We ran DFT (PBEsol) on the B-on-Si substitutional defect at a C11b MoSi2 (112)/[1-10] symmetric tilt boundary (segregant areal density 1.22 nm^-2) (remark: not checked against measurements) and found that its E_seg at the most stable site vs. the same site type in bulk MoSi2 (negative if bound) is -1.31 eV.